First-principles data

hexagonal AlN (0001)A on top of SiC (111)B (F-43m) was studied in r2SCAN+rVV10 with HSE06 band edges, where its VBO (AlN relative to SiC) equals -1.13 eV and its CBO (AlN relative to SiC) equals 2.29 eV. Measurements on the interface of AlN with SiC find a valence band offset of 1.4 eV (in size, (0001) face). Measurements on the interface of SiC with AlN (wurtzite) find a conduction band offset of 1.7 eV (AlN's edge is the higher, film, SiC is 4H polytype). a tetragonal Mo2B (001) contact on cubic GaP (100) was studied in r2SCAN+rVV10 with HSE06 band edges (remark: this method failed a lab check: a barrier's change between two metals on one substrate), where its Schottky barrier to the conduction band equals 1.58 eV and its Schottky barrier to the valence band equals 0.634 eV.